MgHfTiAg (Cmm2, No. 35); rev-vdW-DF2; average DOS within approximately ±0.4 eV of the Fermi level: 0.707 states/eV per atom
CaHSBr (P6_3mc, No. 186); HSE06; calculated direct gap E_g,dir: 5.358 eV